Computed values

A surface Si atom (bonded to 3 Co and 3 Si, and to N of the adsorbate; 0.1 Å below the adsorbate-free surface's top heavy atom) beside intact adsorbed aniline on bare CoSi2(111), ending in a Si-Co-Si trilayer (coverage 0.91 per nm²) was studied in RPBE ΔSCF on r2SCAN+rVV10 geometries (remark: its lab check passed, but had no case like this), where its binding energy of the Si 2p3/2 photoemission line (zero at the Fermi level, calibrated using one measured line) equals 99.57 eV and its XPS chemical shift of Si 2p3/2 from the substrate component equals 0.07 eV. Within r²SCAN, a Ga atom (neighbours O at 1.80, 1.82 and 1.86 Å; nearest metal Zn at 2.97 Å; 1.78 Å from the defect) at an O vacancy (charge +1; the missing O was bonded to 2 Ga and 1 Zn; nearest metals Ga at 1.7 Å, Ga at 1.8 Å, Zn at 2.2 Å, Zn at 3.0 Å and Ga at 3.0 Å) in amorphous GaZnO_x (Ga/Zn = 2/1) (remark: not checked against measurements; a learned potential made the glass; this method's Ga and In couplings were 30 to 70% too small in two measured radicals; the isotropic part lacks core polarization; this form is never the stable one in HSE06) is found to have a ⁶⁹Ga isotropic hyperfine coupling constant of 414 MHz, a ⁶⁹Ga principal HFCC (smallest in magnitude) of 387 MHz, a principal value of A(⁶⁹Ga) with the second-largest magnitude of 392 MHz and a largest-magnitude principal component of the gallium-69 hyperfine interaction of 464 MHz. solid Co(cod)(C5H5) (crystalline molecular solid, P21/c symmetry, primitive-cell Z = 4) was studied in rev-vdW-DF2, where its D$_{calc}$ equals 1.561 g/cm3, its unit cell dimension along the unique axis equals 7.270 Å and its lowest optic mode frequency at the Brillouin-zone centre equals 39 cm^-1. Within HSE06 on r2SCAN geometries, a Zn atom (bonded to 4 O; to 5 O without the defect; 2.24 Å from the defect) at an O vacancy (charge 0; the missing O was bonded to 2 In and 1 Zn; nearest metals In at 1.6 Å, In at 1.7 Å, Zn at 2.2 Å, Ga at 3.2 Å and Zn at 3.3 Å) in low-density a-InGaZnO$_4$ (ρ = 5.24 g/cm³) (remark: such values missed their lab check; a learned potential made the glass) is found to have a zinc-67 quadrupolar coupling C_Q of 25.6 MHz. Within HSE06-D3(BJ)//r2SCAN+rVV10, the reaction In* + 3 F* + 3 Ga(NMe2)3(g) → In vacancy + In(NMe2)3(g) + 3 GaF(NMe2)2(g) at a top In atom (originally bonded to 3 O and 3 F) on fluorinated (111) facet of bixbyite In$_2$O$_3$ carrying 3.4 F per square nanometre (simulation cell with a 1.78 nm² cross-section parallel to the surface) (remark: r2SCAN+rVV10 missed its lab check on which materials etch) is found to have an overall reaction energy per removed atom of 5.73 eV. Within r2SCAN ΔSCF, substitutional As next to an O interstitial defect in diamond cubic Si (Fd$\bar{3}$m, #227) (charge +1, atom: Si with 1 O at 1.60 Å, 2 Si at 2.33 Å and 1 As at 2.39 Å, 1.6 Å from the defect) (remark: such values missed their lab check; one k-point can split like atoms by about 0.3 eV; the frozen core may make Si's shifts 10 to 20% too large) is found to have a Si 2p core-electron binding energy shift (ΔCEBE) relative to the pristine lattice of 1.42 eV, an initial-state contribution to the Si 2p core-level shift relative to the perfect crystal of 1.11 eV and a final-state term of the Si 2p CLS (referenced to the defect-free bulk) of 0.31 eV. Si2H6 adsorbed on Si$_{0.5}$Ge$_{0.5}$(100)-2×1 surface with one hydrogen atom bonded to each end of every dimer (cell footprint 1.22 nm²) was studied in transition-state theory on rev-vdW-DF2//r2SCAN+rVV10 (remark: not checked against measurements; one random arrangement of the alloy), where its log10 k$_{des}$ (k$_{des}$ in s⁻¹) for desorption of the intact molecule at 150 °C equals 12.7. Within GGA-PBEsol, gadolinium-doped HfO$_2$ in the polar Pca2_1 phase, Gd on 12.5% of cation sites with compensating V_O on 3.12% of O sites (ε$_{biax}$ = 0%, (001) film, one Hf$_{28}$Gd$_4$O$_{62}$ SQS, monodomain, axes: 1 long, 3 along P (P = 0 in fluorite)) (remark: not checked against measurements) is found to have a stiffness tensor element c$_{44}$ of 75 GPa, a stiffness tensor element c$_{55}$ of 57 GPa and a stiffness tensor element c$_{66}$ of 100 GPa. Within HSE06 on r2SCAN+rVV10 geometries, a substrate-free film of 3 cation layers cut parallel to (001) from crystalline GeO$_2$ of the α-PbO$_2$ structure type (Pbcn) (indices based on a 4.3 × 5.3 × 4.8 Å unit cell, bare surfaces) (remark: not checked against measurements; it may have no barrier to the lower form; only metastable; the k-mesh can miss a band edge) is found to have an electron affinity from the bulk CBM, averaged over both surfaces of 4.75 eV. Within rev-vdW-DF2, CH$_2$NH$_2$(a) → CH$_2$(a) + NH$_2$(a), Al$_3$Sc(111), Al/Sc termination (remark: this method missed its lab check) is found to have an E$_{TS}$ − E$_{IS}$, with the adsorbed reactant as initial state of 1.16 eV. Within HISS, Ge on Si's site next to a vacancy of N in β-Si3N4 (P63/m) (on the N site with 3 Si neighbours at a mean 1.74 Å, net spin 1 μB at charge -2 and 0 μB at charge -3, in a metastable form at charge -2) (remark: it has rearranged away from the named sites; this method missed its lab check) is found to have a (2−/3−) CTL above the VBM of 4.60 eV and a (2−/3−) CTL below the CBM of 2.02 eV. the gas-phase ion-pair process e⁻ + CH$_2$SH → CH$_2$⁺ + SH⁻ + e⁻ (parent molecule: sulfanylmethyl radical) was studied in B2GP-PLYP-D3(BJ)//ωB97X-D3(BJ) (remark: not checked against measurements), where its thermochemical onset at 0 K equals 11.83 eV. Within RPBE//rev-vdW-DF2, Ru(cyclo[CH2CHCHCHCHCH])(C6H6) adsorbed on Ru/Si-terminated CsCl-type RuSi(110) (remark: the same calculation in rev-vdW-DF2 missed its lab check) is found to have an energy of formation from Ru(s), CH$_4$(g) and H$_2$(g) of 16.78 eV. Within harmonic transition-state theory on RPBE//rev-vdW-DF2, the reaction RhCl(CO)2* + H* → Rh(CO)2* + HCl* on Al/Rh-terminated RhAl(110) (remark: only an estimate, as no saddle converged) is found to have a 200 °C forward rate constant per site at unit coverages, log10(k/s⁻¹) of -1.7, a 300 °C forward rate constant per site at unit coverages, log10(k/s⁻¹) of 1.1, a 400 °C forward rate constant per site at unit coverages, log10(k/s⁻¹) of 3.0 and a 300 °C reverse rate constant per site at unit coverages, log10(k/s⁻¹) of 3.0. Ru(0001) with adsorbed CN was studied in rev-vdW-DF2, where its nearest surface Ru distance from adsorbate C equals 1.97 Å, its nearest surface Ru distance from adsorbate N equals 2.30 Å and its intra-adsorbate C–N bond length equals 1.24 Å. Within HSE06 on r2SCAN+rVV10 geometries, planar-constrained hexagonal h-AlN with 16.7% of the cations replaced by Ca and 8.33% by V (zero external stress, random alloy modelled by one Al$_{36}$Ca$_8$V$_4$N$_{48}$ SQS) (remark: not checked against measurements) is found to have a valence band edge relative to the wurtzite VBM, with levels aligned at the anions of 0.29 eV and a lowest unoccupied level relative to that of the wurtzite phase, aligned at the anions of -0.47 eV. One NH3 molecule in amorphous Si$_{40}$C$_{44}$H$_{60}$ (SiC:H, [H] = 42 at.%) (most stable location in one simulation box, center-to-nearest-atom distance in undisturbed glass: 2.8 Å, shortest H···H contact: 2.36 Å) was studied in PBE0-D3(BJ) on r2SCAN+rVV10 geometries (remark: not checked against measurements; the glass is a bond-switching model), where its E$_{sol}$ (vs. free gas, < 0 if bound) equals -0.48 eV. Interstitial Fe (Fe$_{i}$) diffusion in 4H-SiC (P6$_3$mc, #186) (path: the lowest for long-range travel within one plane, charge +2) was studied in GGA-PBEsol (remark: a change of spin could lower the barrier; a rival form or path lies close; the supercell may bias an open shell's anisotropy; not checked against measurements), where its strain derivative of the migration barrier for biaxial strain in the (001) plane (tensile positive) equals -141 meV/%, its min. dE_m/dε over orientations (uniaxial stress ∥ [100], tensile ε > 0) equals -116 meV/% and its largest (most positive) strain coefficient of the migration energy among orientations, under uniaxial tension along [100] equals 7 meV/%. The reaction O-H* + Hf(NMe2)4 → O-Hf(NMe2)3* + HNMe2 (Hf(NMe2)4 = tetrakis(dimethylamido)hafnium) at a full inhibitor layer of CF3COOH (bound by CF3COOH + OH* → C2O2F3* + H2O; 4.2 per nm²), less one molecule per cell, on amorphous HfO2 with 6.7 OH per nm² (1.19 nm² cell) was studied in ωB97M-V//r2SCAN+rVV10 (remark: not checked against measurements; from a constrained structure, not a true saddle; one patch of a glass that a learned potential made), where its apparent activation energy relative to the separated reactants equals -0.56 eV, its reaction barrier from the adsorbed state equals 0.45 eV and its transition-state destabilization by the inhibitor (positive if raised), inhibited minus uninhibited surface at their respective best sites equals 1.57 eV. Within r²SCAN, an O vacancy with added H near the interface of SiO2 on 4H-SiC(11-20) (0.6 Å deep in a-SiO$_2$, measured from interface 1) (remark: one site in one model; the passivant doesn't stay bonded at the defect; not checked against measurements) is found to have a binding energy (positive if bound) relative to interstitial H 2.1 Å into the amorphous SiO2 (Fermi level at the VBM of 4H-SiC) of 0.47 eV, a binding energy (positive if bound) relative to interstitial H 2.1 Å into the amorphous SiO2 (Fermi level at mid-gap of 4H-SiC) of -0.30 eV and a binding energy (positive if bound) relative to interstitial H 2.1 Å into the amorphous SiO2 (Fermi level at the CBM of 4H-SiC) of 0.05 eV. The reaction O-AlEt2* + H2O → O-AlEt(OH)* + C2H6 (co-reactant's ligand exchange; following O-H* + AlEt3 → O-AlEt2* + C2H6; the grafted Al is bonded to one O and one OH of the surface) on hydroxylated α-cristobalite SiO$_2$(101) with 4.9 single silanols per nm² (cell cross-section 1.63 nm² parallel to the surface) was studied in r2SCAN+rVV10, where its lower bound on ν$_{imag}$ at the transition state equals 1128 cm^-1. Within ωB97M-V//ωB97X-D3(BJ), the gas-phase dissociative electron attachment e⁻ + AlMe2(SiH3) → AlMe(SiH3) + CH3⁻ (remark: not checked against measurements) is found to have a thermochemical onset at 0 K of 3.48 eV. a free-standing (100) slab of tetragonal (P42/nmc) ZrO$_2$ with 8 cation layers (+3% biaxially strained bare slab, indexed to a 3.6 × 3.6 × 5.2 Å cell) was studied in r2SCAN+rVV10 (remark: not checked against measurements; the film left that phase as it relaxed, and what it became depends on the search; the k-mesh can miss a band edge), where its ionisation potential averaged over the two faces equals 6.19 eV, its mean electron affinity of the two faces equals 2.00 eV and its computed electronic band gap (counting any surface states) equals 4.19 eV. the product complex of the gas-phase reaction Hf(CH3)2Cp2 + SiH(OSiH3)3 → HfH(CH3)2Cp + Si(OSiH3)3(cyclo[CHCHCHCHCH]) (singlet; second reactant: a molecular model of a hydride; surface modeled: silica) was studied in r2SCAN-D4//ωB97X-D3(BJ) (remark: not checked against measurements), where its relative enthalpy ΔH at 298 K (isolated reactants taken as zero) equals 111.0 kJ mol⁻¹.